DFT results

## Co2Pt3Mn4 (C2/m)
DFT (r2SCAN) results
net moment: 2.1 μB/atom

## Cr2AlB2 (Cmmm), (100) face, 8.7 Å slab
DFT (PBEsol) results
net moment: 0.3 μB/atom

## rock-salt TmS
DFT (PBEsol) results
net moment: 0.6 μB/atom

## Sc5Co4Ga (P4/mmm)
DFT (r2SCAN) results
net moment: 0.1 μB/atom

## BaFe2Se4 (I4/m), (100) face, 7.7 Å slab
DFT (PBEsol) results
net moment: 0.3 μB/atom

## cubic Mn2FeGa, (110) face, 4.0 Å slab
DFT (PBEsol) results
net moment: 2.0 μB/atom

## CsCuF3 (P4/mbm), (101) surface, 11.7 Å film
DFT (PBEsol) results
net moment: 0.0 μB/atom

## V3PO7 (R3m), (11-20) surface, 8.0 Å film
r2SCAN+D3(BJ)-ATM results
net moment: 0.5 μB/atom

## LaIr2O6 (P-31m)
hybrid DFT (HSE06) results
net moment: 0.3 μB/atom

## InMnI3 (C2/m), (001) face, 10.6 Å slab
HSE12 results
remark: not the ground state
net moment: 1.0 μB/atom

## Ce2O2S (P-3m1), (10-11) face, 12.1 Å slab
DFT (PBEsol) results
net moment: 0.4 μB/atom

## Co3PtNi2 (C2/m), (110) face, 9.7 Å slab
HSE12s results
remark: doubtful: the run may have ended in a false, metastable or unconverged electronic or spin state
net moment: 1.5 μB/atom